{"formula": "AgPN2", "sg": "I-42d", "case": "at 12 GPa", "xc": "ωB97X", "calculated bandgap energy [eV]": 8.81}